DFT results

At the HSE06 level, As on N's site next to Cd on Ga's site in wurtzite GaN in P63mc (charge 0, spin 1/2, about Cs symmetry, nucleus: As with 3 Ga at 2.27 to 2.28 Å and 1 Cd at 2.47 Å, part of the defect and with the most spin) shows a CQ(⁷⁵As) of 231 MHz, an EFG asymmetry parameter η of 0.02, an atomic spin population (Voronoi partitioning) of 0.489 electrons, an integrated s spin density inside the atomic PAW sphere of 0.007 electrons and an atomic p spin population ρp (PAW sphere) of 0.287 electrons.
According to DD-PBE0 on HSE06 geometries, osmium incorporated on the gallium sublattice in zinc blende gallium arsenide in F-43m (charge 0, spin 1/2, about C3v symmetry, nucleus: As with 1 Os at 2.38 Å and 3 Ga at 2.46 to 2.49 Å, 2.38 Å from the atom with the most spin, mean of 3 alike) (remark: sensitive to the k-mesh) has a CQ(⁷⁵As) of -22.0 MHz and an atomic spin population (Voronoi partitioning) of 0.024 electrons.